First-principles data

[r2SCAN+D3(BJ)] LuAgOS (Cmme, no. 67): formation energy from the elements = -2.17 eV/atom
[optB88-vdW] SrAuAg (P-6m2, no. 187): formation energy from the elements = -0.60 eV/atom
[LDA] Ga6NP5 (Pmm2, no. 25) (remark: doubtful: it includes the strain energy of another functional's geometry): formation energy from the elements = -0.38 eV/atom
[LDA] TiTaRuAl (Pmmm, no. 47) (remark: doubtful: it relaxed to a cell whose proportions differ from the given one's by over 8%): formation energy from the elements = -0.37 eV/atom
[RPA@r2SCAN] Mg2C3 (C2/m, no. 12): formation energy from the elements = 0.08 eV/atom; vs lab value: Mg2C3 (Pnnm): formation enthalpy = 79.5 kJ/mol (298 K)
[WC] CaScTaIr2 (I-4m2, no. 119): formation energy from the elements = -0.58 eV/atom
[revTPSS] Mo3Al5 (Cmmm, no. 65) (remark: doubtful: it includes the strain energy of another functional's geometry): formation energy from the elements = -0.15 eV/atom
[HSE06] As2O2Se (I4/mmm, no. 139) (remark: doubtful: it includes the strain energy of another functional's geometry): formation energy from the elements = -0.36 eV/atom
[SevenNet-l3i5 (machine-learned potential)] SrAgF4 (I4/mcm, no. 140): formation energy from the elements = -2.59 eV/atom
[LDA] CuGa2S4 (I-4, no. 82) (remark: doubtful: it includes the strain energy of another functional's geometry): formation energy from the elements = -0.59 eV/atom
[LDA] Ti2CoIn (F-43m): formation energy from the elements = -0.11 eV/atom
[r²SCAN] Zr3CoZn2 (P4/mmm, no. 123) (remark: not the ground state; doubtful): formation energy from the elements = -0.25 eV/atom